DFT results

| crystal | space group | functional | log-log slope of magnetic moment versus volume | bulk modulus under hydrostatic loading [GPa] |
|---|---|---|---|---|
| Al3NiTi12 | P4/mmm | r2SCAN meta-GGA | 6.96 | 112 |
| GaPdTi6N2 | Fm-3m | r2SCAN meta-GGA | 1.19 | 185 |
| Nb4GaSe8 | F-43m | r2SCAN meta-GGA | 9.29 | 73.1 |
| NiMnSi2 | P2_1 | r2SCAN meta-GGA | 2.91 | 184 |
| Ru8Ca3SrBa12O36 | P-3m1 | r2SCAN meta-GGA | 0.52 | 95.9 |
| Ga6Fe6Gd | Immm | r2SCAN meta-GGA | 0.80 | 121 |
| Fe8Mn3Si5 | Pm-3m | r2SCAN meta-GGA | 2.00 | 235 |
| YCoF6 | C2 | r2SCAN+U | 0.00 | 42.5 |
| AlSr5 | P4/mmm | r2SCAN meta-GGA | -0.35 | 15.4 |
| Ir5Ni | Cm | r2SCAN meta-GGA | 5.06 | 334 |
| PbMgEu | Pnma | r2SCAN meta-GGA | 0.00 | 37.5 |
| AlFe7 | Fm-3m | r2SCAN meta-GGA | 0.48 | 165 |
| Ga6V6Zr | Immm | r2SCAN meta-GGA | 4.34 | 113 |
| NiPt2O6 | P-31m | r2SCAN+U | 0.01 | 156 |
| Ga4V2Mg | I4/mmm | r2SCAN meta-GGA | 1.40 | 99.2 |
| MgV6O15 | P1 | r2SCAN+U | 0.23 | 85.2 |